First-principles data

According to DFT (r2SCAN), In2O3 (Ia-3) with Nb on 3.12% of the In sites (9.5×10²⁰ cm⁻³) (periodic array of neutral dopants, site beside 6 O, at the undoped r2SCAN lattice, site symmetry 2, no spin-orbit coupling) (remark: not checked against measurements; another form is close in energy, and other methods may prefer it) has a mean energy of the lowest Nb d level in the conduction band (above the valence band edge) of 3.60 eV, a bottom of the lowest Nb d level in the conduction band (above the valence band edge) of 3.49 eV, a top of the lowest Nb d level in the conduction band (above the valence band edge) of 3.83 eV, a filling of the lowest Nb d level in the conduction band of 0.0 % and a share on Nb of the lowest Nb d level in the conduction band of 57 %.